Calculated properties

Within PBEsol, substitutional iodine on the tellurium site (I_Te) (3-fold site) in Mo3Te4 [R-3] (1 in 16) is found to have a ΔE_sub of -0.44 eV.

Fe substituting for Cu in GeCu2O4 [C2/c] (1 in 8) was studied in PBEsol (remark: doubtful: it relaxed to a cell whose proportions differ from the given one's by over 8%), where its ΔE_sub equals -0.96 eV.

Within TM, substitutional tin on the silicon site (Sn_Si) in AlSiCN [P3m1] (1 in 18) (remark: doubtful: it includes the strain energy of another functional's geometry) is found to have a ΔE_sub of 3.07 eV.

Within MACE-MPA-0 (machine-learned potential), substitutional scandium on the iron site (Sc_Fe) in Heusler FeCo2Ga (1 in 8) is found to have a ΔE_sub of -0.39 eV.

Within HSE06, substitutional indium on the gallium site (In_Ga) (site 3 of 4) in Ga4Al3P2As5 [R3m] (1 in 12) (remark: doubtful: it includes the strain energy of another functional's geometry) is found to have a ΔE_sub of 0.44 eV.

Within r²SCAN+rVV10, substitutional iron on the zinc site (Fe_Zn) (site 1 of 3) in ordered Hg0.4Zn0.6Se [Cm] (1 in 9) is found to have a ΔE_sub of 1.20 eV.

Within PBEsol, Ca substituting for Sr in SrWO4 [C2/c] (1 in 4) is found to have a ΔE_sub of 0.19 eV.

Within vdW-DF-cx, substitutional ruthenium on the iron site (Ru_Fe) in LiLa2FeO6 [R-3] (1 in 4) (remark: not the ground state; doubtful: it includes the strain energy of another functional's geometry) is found to have a ΔE_sub of 1.31 eV.

Within GAM, substitutional ruthenium on the rhodium site (Ru_Rh) in Nb2Mn3Rh [P63/mmc] (1 in 6) (remark: doubtful: it includes the strain energy of another functional's geometry) is found to have a ΔE_sub of 0.17 eV.

Within BEEF-vdW, substitutional manganese on the cobalt site (Mn_Co) in IrRhCoCu [P3m1] (1 in 9) (remark: doubtful: it includes the strain energy of another functional's geometry) is found to have a ΔE_sub of -0.20 eV.

Within PET-OMat-S (machine-learned potential), Bi substituting for Hg in K2HgGeI6 [R3] (1 in 4) is found to have a ΔE_sub of 0.03 eV.

Within optB88-vdW, Ag substituting for Sb in SnSb2Te4 [R-3m] (1 in 8) is found to have a ΔE_sub of 0.61 eV.